When MgZnSi2N4 in #10 is calculated with DFT (PBE), the energy of mixing from ZnSiN2 and MgSiN2 in the R-3m structure is -6.078 meV/atom.